transition-state theory on optB88-vdW//r²SCAN+rVV10 predicts that the reaction Ru(PhEt)(Et-chd) → Ru(PhEt)* + Et-chd (Ru(PhEt)(Et-chd) = (1-ethyl-1,4-cyclohexadiene)(ethylbenzene)ruthenium) at a full inhibitor layer of acetic acid (bound by AcOH + OH* → C2H3O2* + H2O; 3.4 per nm²) on amorphous SiO2 film surface with an areal OH density of 4.1/nm² (1.45 nm² supercell, gas pressure 10 Pa) (remark: not checked against measurements; from a constrained structure, not a true saddle; one patch of a glass that a learned potential made; the constraint may raise the top; the slab has a lower form; the true top may be higher; with estimated vibrations) has a log10(r_net / s⁻¹) per site at 150 °C, competing reactions neglected of -25.7, a log10(r_net / s⁻¹) per site at 250 °C, competing reactions neglected of -21.2 and a log10(r_net / s⁻¹) per site at 350 °C, competing reactions neglected of -18.1.

r²SCAN+rVV10 predicts that CO on Te's site in free-standing monolayer 2H-MoTe2 (remark: not checked against measurements) has a formation energy when neutral (from graphite, O2 gas and solid Te) of 0.19 eV.

HSE06 gives a Si atom (bonded to 4 Si at 2.33 to 2.35 Å; 2.9 Å into the Si0.75Ge0.25 from the interface) in a stack of SiO2 on (110)-oriented Si0.75Ge0.25 strained to match the silicon lattice (remark: one small model of the interface) an IAO-derived net atomic charge q(Si) in the ground state of -0.06 e.

r²SCAN+rVV10 predicts that BCl3 adsorbed on bare Si(100), with buckled dimers (p(2×2)) (1.18 nm² cell) has an adsorption-induced change in cell dipole moment, positive with the positive end outward of -0.59 e Å, a shift in the adsorption energy due to zero-point vibrations of 0.00 eV and a harmonic-limit adsorption entropy at 250 °C, 1 bar of -158 J/(mol K).